DFT results

r2SCAN+rVV10 with HSE06 band edges gives CaO(100) on a Ca₂GeO₄(100) substrate a valence band offset E_v(CaO) − E_v(Ca₂GeO₄) of 1.05 eV and a conduction band offset E_c(CaO) − E_c(Ca₂GeO₄) of 0.91 eV.
r2SCAN+rVV10 with HSE06 band edges gives PrScO₃(100) on a LaFeO₃(100) substrate (remark: 4f levels left out) a valence band offset E_v(PrScO₃) − E_v(LaFeO₃) of -0.88 eV and a conduction band offset E_c(PrScO₃) − E_c(LaFeO₃) of 1.53 eV.
r2SCAN+rVV10 with HSE06 band edges predicts that P63/mmc BaAgSb(0001) on P-3m1 Ge2Sb2Te5(0001) has a valence band offset E_v(BaAgSb) − E_v(Ge₂Sb₂Te₅) of 0.97 eV and a conduction band offset E_c(BaAgSb) − E_c(Ge₂Sb₂Te₅) of 0.99 eV.
r2SCAN+rVV10 with HSE06 band edges predicts that Fd-3m Si(100) on P4/nmm WO3(001) has a valence band offset E_v(Si) − E_v(WO₃) of 2.28 eV and a conduction band offset E_c(Si) − E_c(WO₃) of 1.73 eV.
r2SCAN+rVV10 with HSE06 band edges predicts that YScO₃(110) on a La₂Pd₂O₅(110) substrate has a valence band offset E_v(YScO₃) − E_v(La₂Pd₂O₅) of -2.37 eV and a conduction band offset E_c(YScO₃) − E_c(La₂Pd₂O₅) of 1.08 eV.
r2SCAN+rVV10 with HSE06 band edges predicts that ZnTe(110) on a rhombohedral CuAlO₂(01-12) substrate has a valence band offset E_v(ZnTe) − E_v(CuAlO₂) of 0.99 eV and a conduction band offset E_c(ZnTe) − E_c(CuAlO₂) of -0.48 eV.
r2SCAN+rVV10 with HSE06 band edges gives BiO₂(11-1) on a SnO₂(110) substrate a valence band offset E_v(BiO₂) − E_v(SnO₂) of 0.42 eV and a conduction band offset E_c(BiO₂) − E_c(SnO₂) of -0.12 eV.
r2SCAN+rVV10 with HSE06 band edges predicts that FeBO₃(0001) on a hexagonal BN(0001) substrate has a valence band offset E_v(FeBO₃) − E_v(BN) of -2.10 eV and a conduction band offset E_c(FeBO₃) − E_c(BN) of -3.88 eV.
r2SCAN+rVV10 with HSE06 band edges predicts that P42/nmc ZrO2(001) on Fm-3m GeTe(100) has a valence band offset E_v(ZrO₂) − E_v(GeTe) of -4.57 eV and a conduction band offset E_c(ZrO₂) − E_c(GeTe) of 0.84 eV.
r2SCAN+rVV10 with HSE06 band edges predicts that MnTe(10-12) on an orthorhombic BaTiO₃(100) substrate has a valence band offset E_v(MnTe) − E_v(BaTiO₃) of 3.48 eV and a conduction band offset E_c(MnTe) − E_c(BaTiO₃) of 1.03 eV.
r2SCAN+rVV10 with dielectric-dependent hybrid r2SCAN band edges gives I-42d ZnSnP2(110) on I-42d ZnSiAs2(110) (remark: not checked against measurements) a valence band offset E_v(ZnSnP₂) − E_v(ZnSiAs₂) of -0.18 eV and a conduction band offset E_c(ZnSnP₂) − E_c(ZnSiAs₂) of -0.17 eV.
r2SCAN+rVV10 gives CdGeAs₂(100) on a CdSnP₂(100) substrate, lattice match 3 (remark: not checked against measurements) a valence band offset E_v(CdGeAs₂) − E_v(CdSnP₂) of 0.36 eV and a conduction band offset E_c(CdGeAs₂) − E_c(CdSnP₂) of -0.36 eV.
r2SCAN+rVV10 with HSE06 band edges gives YScO₃(110) on a BeO(0001)A substrate a valence band offset E_v(YScO₃) − E_v(BeO) of 0.53 eV and a conduction band offset E_c(YScO₃) − E_c(BeO) of -2.77 eV.
r2SCAN+rVV10 with HSE06 band edges predicts that SnO₂(110) on a Ca₄Sb₂O(001) substrate has a valence band offset E_v(SnO₂) − E_v(Ca₄Sb₂O) of -3.50 eV and a conduction band offset E_c(SnO₂) − E_c(Ca₄Sb₂O) of -2.01 eV.
r2SCAN+rVV10 with HSE06 band edges predicts that P41212 SiO2(001) on R3m InSe(0001) has a valence band offset E_v(SiO₂) − E_v(InSe) of -3.22 eV and a conduction band offset E_c(SiO₂) − E_c(InSe) of 3.22 eV.
r2SCAN+rVV10 with HSE06 band edges gives cubic CdSe(110) on a TiS₃(001) substrate a valence band offset E_v(CdSe) − E_v(TiS₃) of -0.23 eV and a conduction band offset E_c(CdSe) − E_c(TiS₃) of 0.08 eV.
r2SCAN+rVV10 with HSE06 band edges predicts that R-3m Bi2GeTe4(0001) on P-1 HfZrO4(001) [baddeleyite (001)] has a valence band offset E_v(Bi₂GeTe₄) − E_v(HfZrO₄) of 2.84 eV.
r2SCAN+rVV10 with dielectric-dependent hybrid r2SCAN band edges predicts that AlInAs₂(100) [zincblende (110)] on an AgInSe₂(110) substrate (remark: not checked against measurements) has a valence band offset E_v(AlInAs₂) − E_v(AgInSe₂) of 0.38 eV and a conduction band offset E_c(AlInAs₂) − E_c(AgInSe₂) of 0.92 eV.
HSE06 predicts that F-43m ZnSe(110) on P-4m2 AlGaAs2(100) [zincblende (110)], fit 3 (remark: this method missed its lab check) has a valence band offset E_v(ZnSe) − E_v(AlGaAs₂) of -0.82 eV and a conduction band offset E_c(ZnSe) − E_c(AlGaAs₂) of -0.24 eV.
r2SCAN+rVV10 with HSE06 band edges predicts that SrSiO₃(10-1) on a Tl₂PtCl₆(100) substrate has a valence band offset E_v(SrSiO₃) − E_v(Tl₂PtCl₆) of -0.66 eV and a conduction band offset E_c(SrSiO₃) − E_c(Tl₂PtCl₆) of 3.23 eV.
r2SCAN+rVV10 with HSE06 band edges gives P63/mmc WSe2(0001) on R-3m Ba3As2O8(0001) a valence band offset E_v(WSe₂) − E_v(Ba₃As₂O₈) of 0.92 eV and a conduction band offset E_c(WSe₂) − E_c(Ba₃As₂O₈) of -3.94 eV.
r2SCAN+rVV10 with HSE06 band edges gives CrN(100) on a rhombohedral GeTe(11-20) substrate a valence band offset E_v(CrN) − E_v(GeTe) of -0.56 eV and a conduction band offset E_c(CrN) − E_c(GeTe) of 0.36 eV.
r2SCAN+rVV10 with HSE06 band edges gives Cu₂HgSiTe₄(001) on a Mg₂NF(001) substrate a valence band offset E_v(Cu₂HgSiTe₄) − E_v(Mg₂NF) of 1.30 eV and a conduction band offset E_c(Cu₂HgSiTe₄) − E_c(Mg₂NF) of -1.68 eV.
r2SCAN+rVV10 predicts that AgI(110) on an InGaSb₂(100) [zincblende (110)] substrate, lattice match 3 (remark: this method missed its lab check) has a valence band offset E_v(AgI) − E_v(InGaSb₂) of -0.69 eV and a conduction band offset E_c(AgI) − E_c(InGaSb₂) of 1.01 eV.